Computed values

compound, space group, functional, result
SrLa5Zn4, P4/mmm, r²SCAN, 4d-projected local density of states at the Fermi level per eV per strontium atom 0.40; 5d-projected local density of states at the Fermi level per eV per lanthanum atom 1.15; 4f-projected local density of states at the Fermi level per eV per lanthanum atom 0.11; 3d-projected local density of states at the Fermi level per eV per zinc atom 0.015
orthorhombic AlAuY2, #38, r²SCAN, 4d-projected local density of states at the Fermi level per eV per yttrium atom 0.89; 5d-projected local density of states at the Fermi level per eV per gold atom 0.081; 3p-projected local density of states at the Fermi level per eV per aluminum atom 0.47
cubic InCuCoHf, #216, r²SCAN, 5d-projected local density of states at the Fermi level per eV per hafnium atom 0.49; 3d-projected local density of states at the Fermi level per eV per cobalt atom 0.40; 3d-projected local density of states at the Fermi level per eV per copper atom 0.12; 5s-projected local density of states at the Fermi level per eV per indium atom 0.009; 5p-projected local density of states at the Fermi level per eV per indium atom 0.12
tetragonal Au2TiHf, #99, r²SCAN, 5d-projected local density of states at the Fermi level per eV per hafnium atom 0.54; 3d-projected local density of states at the Fermi level per eV per titanium atom 0.78; 5d-projected local density of states at the Fermi level per eV per gold atom 0.050